Simulation summary

| crystal | space group | case | theory | mean nearest-neighbour distance [Å] | minimum distance from As to its nearest neighbors [Å] | longest center-to-vertex distance in the As coordination polyhedron [Å] |
|---|---|---|---|---|---|---|
| AsCa$_2$Cd$_2$I$_2$Sb | Fmm2, No. 42 | +1.2% shear strain between [001] and [100] | PBE | 2.799 | 2.569 | 2.863 |